orthorhombic Cu3Ni [Pmmm, orthorhombic]; DFT-r2SCAN; energy of the highest-frequency phonon mode 35 meV
rhombohedral Zr2CN [R-3m, rhombohedral]; DFT-r2SCAN; energy of the highest-frequency phonon mode 79 meV
ThSi2-type barium digermanide [I4_1/amd, tetragonal]; DFT-r2SCAN; energy of the highest-frequency phonon mode 28 meV
Ba2Bi3 [Immm]; PBEsol + spin-orbit coupling; energy of the highest-frequency phonon mode 13 meV
Ga8As7P [F-43m], electrons; PBEsol on HSE06 bands; energy of the highest-frequency phonon mode 42 meV
orthorhombic Al3Zr2 [Fdd2, orthorhombic]; DFT-r2SCAN; energy of the highest-frequency phonon mode 49 meV
orthorhombic Pd2YSi [Pnma, orthorhombic]; DFT-r2SCAN; energy of the highest-frequency phonon mode 43 meV
tetragonal CuIrMg4 [I422, tetragonal]; PBEsol + spin-orbit coupling; energy of the highest-frequency phonon mode 41 meV
ScZrSnC [P63mc]; DFT-r2SCAN; energy of the highest-frequency phonon mode 70 meV
Ca3AuIn3Ge2 [P-62m]; PBEsol + spin-orbit coupling; energy of the highest-frequency phonon mode 25 meV
VB3 [C2/m]; DFT-r2SCAN; energy of the highest-frequency phonon mode 110 meV
rhombohedral NiV3Hf2 [R-3m, rhombohedral]; DFT-r2SCAN; energy of the highest-frequency phonon mode 38 meV
tetragonal Pt4PdMgSb [P4/mmm, tetragonal]; PBEsol + spin-orbit coupling; energy of the highest-frequency phonon mode 35 meV
tetragonal Au2Nb3 [I4/mmm, tetragonal]; DFT-r2SCAN; energy of the highest-frequency phonon mode 31 meV
orthorhombic InPd2 [Pnma, orthorhombic]; DFT-r2SCAN; energy of the highest-frequency phonon mode 25 meV
Nb2W3Mo2 [R-3m]; DFT-r2SCAN; energy of the highest-frequency phonon mode 33 meV